Computed values

HSE06 predicts that Ca on Al's site next to Si on Al's site in α-Al2O3 (R-3c) (in its lowest form at each charge) (remark: not checked against measurements) has a lowest diagonal component of the elastic dipole tensor in its principal axes, for charge state -2 and a Fermi level at the valence band edge (positive if it swells the crystal) of 15.9 eV, an intermediate principal value of the force dipole tensor (elastic dipole, positive for dilation of the crystal) in the -2 charge state, EF at the valence band top of 44.3 eV and a largest eigenvalue of the defect force-dipole tensor at charge -2, with the Fermi level at the valence band edge (positive when the defect expands the lattice) of 48.5 eV.